Calculated properties

(11-20)-oriented trigonal SrZn4O5 surface (P3m1, trigonal) / r2SCAN+rVV10 (remark: the crystal distorts in a learned potential) / electron affinity at the semilocal level: 3.42 eV / depth of the valence band maximum below the vacuum level in semilocal DFT: 3.87 eV
In7GaSb8 (F-43m), (110) surface / r2SCAN+rVV10 / electron affinity at the semilocal level: 4.51 eV / depth of the valence band maximum below the vacuum level in semilocal DFT: 4.67 eV
Bi6WO12 (R-3), (11-20) surface / r2SCAN+rVV10 / electron affinity at the semilocal level: 2.11 eV / depth of the valence band maximum below the vacuum level in semilocal DFT: 4.73 eV
(201)-oriented tetragonal BaNbO2N surface (P4/mmm, tetragonal) / r2SCAN+rVV10 / electron affinity at the semilocal level: 3.88 eV / depth of the valence band maximum below the vacuum level in semilocal DFT: 4.09 eV